Calculations on Si on N's site in Al7BN8 in Cm (an ordered alloy, on the 2a site with 1 B + 3 Al neighbours at a mean 1.83 Å) with HSE06 (remark: not checked against measurements) yield a ZPL position for hole capture by a center of charge -1 of 3.07 eV, a relaxation energy E_rel (hole capture, initial charge -1) of 0.69 eV, a mean phonon energy Eph for capture of a hole by the -1 charge state of 85 meV, a S (Huang–Rhys, lower bound) for h⁺ capture at q = -1 of 8.1, a classical nonradiative hole-trapping barrier (defect charge -1 before capture) of 2.06 eV and an emission peak energy for radiative hole capture in charge state -1 of 2.38 eV.
With DD-RSH-CAM, we obtain for a substitutional B impurity at the As site in cubic ordered In0.25Al0.75As in P-43m (an ordered alloy) (remark: not converged with the cell's size) a 0–0 transition energy for electron capture starting from charge state -1 of 1.45 eV, a dFC (electron capture, initial charge state -1) of 0.24 eV, a mean phonon energy ħω for electron capture at q = -1 of 39 meV, a lower limit of the Huang-Rhys parameter for electron capture at q = -1 of 6.2, a classical barrier height Eb for radiationless electron capture at defect charge -1 of 1.51 eV and a luminescence band maximum for radiative capture of an electron by the defect with charge -1 of 1.20 eV.
With r2SCAN with HSE06 band edges + a polaron self-interaction correction, we obtain for a substitutional Ba impurity at the Al site in cubic ordered Ga0.25Al0.75P in P-43m (an ordered alloy) (remark: this method missed its lab check on levels) a 0–0 transition energy for electron capture starting from charge state 0 of 1.12 eV, a dFC (electron capture, initial charge state 0) of 0.20 eV, a mean phonon energy ħω for electron capture at q = 0 of 34 meV, a classical barrier height Eb for radiationless electron capture at defect charge 0 of 1.06 eV and a full width at half maximum of the emission band at 300 K for electron capture at charge 0 of 0.26 eV.
With HSE06, we obtain for a substitutional Rh impurity at the B site in c-BN a ZPL position for hole capture by a center of charge -1 of 3.34 eV, a relaxation energy E_rel (hole capture, initial charge -1) of 0.38 eV, a mean phonon energy Eph for capture of a hole by the -1 charge state of 151 meV, a S (Huang–Rhys, lower bound) for h⁺ capture at q = -1 of 2.5, a classical nonradiative hole-trapping barrier (defect charge -1 before capture) of 5.74 eV and an emission peak energy for radiative hole capture in charge state -1 of 2.96 eV.
With DD-RSH-CAM, we obtain for a substitutional vanadium impurity at the Ga site in monoclinic ordered Ga0.125Al0.875N in Cm (an ordered alloy) (remark: this method missed its lab check on levels) a 0–0 transition energy for electron capture starting from charge state +1 of 3.67 eV, a dFC (electron capture, initial charge state +1) of 0.93 eV, a mean phonon energy ħω for electron capture at q = +1 of 97 meV, a lower limit of the Huang-Rhys parameter for electron capture at q = +1 of 9.6, a classical barrier height Eb for radiationless electron capture at defect charge +1 of 2.01 eV and a luminescence band maximum for radiative capture of an electron by the defect with charge +1 of 2.74 eV.
With DD-RSH-CAM, we obtain for a substitutional Rh impurity at the Sc site in cubic Sc2O3 (on the 8a site with 6 O neighbours at a mean 2.12 Å) a ZPL position for hole capture by a center of charge -1 of 4.71 eV, a relaxation energy E_rel (hole capture, initial charge -1) of 1.73 eV, a mean phonon energy Eph for capture of a hole by the -1 charge state of 57 meV, a S (Huang–Rhys, lower bound) for h⁺ capture at q = -1 of 30.4, a classical nonradiative hole-trapping barrier (defect charge -1 before capture) of 1.28 eV and an emission peak energy for radiative hole capture in charge state -1 of 2.98 eV.
With r2SCAN with HSE06 band edges, we obtain for a substitutional Pt impurity at the Cd site in zinc-blende CdS a 0–0 transition energy for electron capture starting from charge state +1 of 1.16 eV, a dFC (electron capture, initial charge state +1) of 0.22 eV, a mean phonon energy ħω for electron capture at q = +1 of 41 meV, a classical barrier height Eb for radiationless electron capture at defect charge +1 of 1.01 eV and a full width at half maximum of the emission band at 300 K for electron capture at charge +1 of 0.27 eV.
Calculations on a Pd interstitial defect in ordered Hf0.5Zr0.5O2 in P2_1 (an ordered alloy) with r2SCAN with HSE06 band edges (remark: a lower state may be missing) yield a 0–0 transition energy for electron capture starting from charge state +1 of 2.93 eV, a dFC (electron capture, initial charge state +1) of 1.33 eV, a mean phonon energy ħω for electron capture at q = +1 of 52 meV, a classical barrier height Eb for radiationless electron capture at defect charge +1 of 0.48 eV and a full width at half maximum of the emission band at 300 K for electron capture at charge +1 of 0.71 eV.
Calculations on a B interstitial defect in monoclinic YAl3N4 in Cm (an ordered alloy) with DD-RSH-CAM (remark: a lower state may be missing; the guest may have taken a host atom's site; a charge may not be stable; this method missed its lab check on levels) yield a ZPL position for hole capture by a center of charge +2 of 3.00 eV, a relaxation energy E_rel (hole capture, initial charge +2) of 0.84 eV, a mean phonon energy Eph for capture of a hole by the +2 charge state of 64 meV, a S (Huang–Rhys, lower bound) for h⁺ capture at q = +2 of 13.2, a classical nonradiative hole-trapping barrier (defect charge +2 before capture) of 1.38 eV and an emission peak energy for radiative hole capture in charge state +2 of 2.15 eV.
Calculations on Cr on Mg's site in MgZn3Se4 in P-43m (an ordered alloy) with r2SCAN with HSE06 band edges (remark: this method missed its lab check on levels) yield a 0–0 transition energy for electron capture starting from charge state +1 of 1.68 eV, a dFC (electron capture, initial charge state +1) of 0.31 eV, a mean phonon energy ħω for electron capture at q = +1 of 22 meV, a lower limit of the Huang-Rhys parameter for electron capture at q = +1 of 13.9, a classical barrier height Eb for radiationless electron capture at defect charge +1 of 1.52 eV and a full width at half maximum of the emission band at 300 K for electron capture at charge +1 of 0.31 eV.
Calculations on a substitutional Ir impurity at the Mo site in 2H-MoTe2 in P6_3/mmc with r2SCAN+rVV10 with HSE06 band edges yield a 0–0 transition energy for electron capture starting from charge state +1 of 0.62 eV, a dFC (electron capture, initial charge state +1) of 0.08 eV and a full width at half maximum of the emission band at 300 K for electron capture at charge +1 of 0.15 eV.
With HSE06, we obtain for a substitutional Ag impurity at the B site in cubic BAs a 0–0 transition energy for electron capture starting from charge state 0 of 1.00 eV, a dFC (electron capture, initial charge state 0) of 0.13 eV, a mean phonon energy ħω for electron capture at q = 0 of 64 meV, a lower limit of the Huang-Rhys parameter for electron capture at q = 0 of 2.0, a classical barrier height Eb for radiationless electron capture at defect charge 0 of 1.44 eV and a luminescence band maximum for radiative capture of an electron by the defect with charge 0 of 0.87 eV.
Calculations on Ba on Al's site in Ga7AlAs8 in F-43m (an ordered alloy) with HSE06 (remark: not checked against measurements) yield a 0–0 transition energy for electron capture starting from charge state 0 of 0.76 eV, a dFC (electron capture, initial charge state 0) of 0.38 eV, a mean phonon energy ħω for electron capture at q = 0 of 14 meV, a lower limit of the Huang-Rhys parameter for electron capture at q = 0 of 26.9, a classical barrier height Eb for radiationless electron capture at defect charge 0 of 0.09 eV and a luminescence band maximum for radiative capture of an electron by the defect with charge 0 of 0.38 eV.
Calculations on a substitutional Co impurity at the Ti site in rhombohedral Pb2ZrTiO6 in R3m with r2SCAN with HSE06 band edges (remark: this method missed its lab check on levels) yield a 0–0 transition energy for electron capture starting from charge state 0 of 3.00 eV, a dFC (electron capture, initial charge state 0) of 0.62 eV, a mean phonon energy ħω for electron capture at q = 0 of 67 meV, a lower limit of the Huang-Rhys parameter for electron capture at q = 0 of 9.3, a classical barrier height Eb for radiationless electron capture at defect charge 0 of 2.30 eV and a full width at half maximum of the emission band at 300 K for electron capture at charge 0 of 0.51 eV.
Calculations on a substitutional K impurity at the Ga site in CuAu-ordered Ga0.5Al0.5As in P-4m2 (an ordered alloy) with DD-RSH-CAM (remark: a charge may not be stable) yield a ZPL position for hole capture by a center of charge -2 of 1.01 eV.
With HSE06, we obtain for a substitutional Hf impurity at the Mg site in cubic ordered Mg0.75Cd0.25Te in P-43m (an ordered alloy) a ZPL position for hole capture by a center of charge +1 of 1.42 eV, a relaxation energy E_rel (hole capture, initial charge +1) of 0.27 eV, a mean phonon energy Eph for capture of a hole by the +1 charge state of 22 meV, a S (Huang–Rhys, lower bound) for h⁺ capture at q = +1 of 12.2, a classical nonradiative hole-trapping barrier (defect charge +1 before capture) of 1.20 eV and an emission peak energy for radiative hole capture in charge state +1 of 1.15 eV.